Computed values

When Hf$_2$InS (space group R3m, #160) is calculated with DFT-PBEsol, the lowest zone-centre optic mode frequency (negative when imaginary) is 79.49 1/cm, the phonon-induced electrical resistivity parallel to the basal plane at 300 K is 30.00 uOhm cm, the 300 K lattice-scattering resistivity along c is 95.61 uOhm cm, the total EPC strength λ is 0.505 and the electronic MFP λ$_e$ (T = 300 K) is 4.407 nm.
We ran DFT-HSE06 on Mg$_2$As$_2$O$_7$ (space group C2/m, #12) (external pressure of 15 GPa) and found that its lowest zone-centre optic mode frequency (negative when imaginary) is -110.0 1/cm.
When LaAgMo$_2$O$_8$ (space group I-4, #82) is calculated with SevenNet-l3i5 (machine-learned potential), the lowest zone-centre optic mode frequency (negative when imaginary) is 60.08 1/cm.
We ran DFT-PBEsol on BeCu$_2$BrCl$_3$ (space group Cm, #8) and found that its lowest zone-centre optic mode frequency (negative when imaginary) is 55.22 1/cm.
We ran DFT-HSE06 on PdAg$_3$ (space group I4/mmm, #139) and found that its lowest zone-centre optic mode frequency (negative when imaginary) is 114.6 1/cm.
When Al$_5$P$_2$As$_3$ (space group I-4m2, #119) (-1% (110) biaxial strain) is calculated with DFT-PBEsol, the lowest zone-centre optic mode frequency (negative when imaginary) is 74.13 1/cm, the ⟨ε$_∞$⟩ is 8.982 and the zero-frequency electronic refractive index (directional average) is 2.997.
When BaCa3Se4 (space group P63/mmc) is calculated with DFT-PBEsol, the lowest zone-centre optic mode frequency (negative when imaginary) is 32.61 1/cm, the ⟨ε$_∞$⟩ is 5.843, the zero-frequency electronic refractive index (directional average) is 2.417 and the signed birefringence (n$_ε$ − n$_ω$) is 0.071.
We ran DFT-r2SCAN on Z-phase TaCrN (space group P4/nmm, #129) (-1.5% (001) biaxial strain) and found that its lowest zone-centre optic mode frequency (negative when imaginary) is 113.6 1/cm.
When Ca$_4$N$_2$ClI (space group R-3m, #166) (+2.4% (11-20) biaxial strain) is calculated with SevenNet-l3i5 (machine-learned potential), the lowest zone-centre optic mode frequency (negative when imaginary) is 46.59 1/cm.
We ran Stillinger-Weber (force field) on Cd$_3$HgZn$_2$Te$_6$ (space group Cm, #8) (+2% (100) biaxial strain) and found that its lowest zone-centre optic mode frequency (negative when imaginary) is 43.94 1/cm.
We ran DFT-PBEsol on Na2CdSnSTe3 (space group Cm, monoclinic) (cell parameters taken from Na2ZnSnSTe3) and found that its lowest zone-centre optic mode frequency (negative when imaginary) is 26.77 1/cm.
We ran DFT-HSE06 on TiSe (space group P6$_3$/mmc, #194) and found that its lowest zone-centre optic mode frequency (negative when imaginary) is 177.4 1/cm.